TaNbAl6 (space group C2/m, No. 12), germanium incorporated on the aluminum sublattice (Ge_Al) (next to 8 Al, 2 Nb and 2 Ta), dopant: Ge, 8.33% by GGA-PBE → density of electronic states g(E) within roughly 0.4 eV on either side of the Fermi level 0.270 states/eV per atom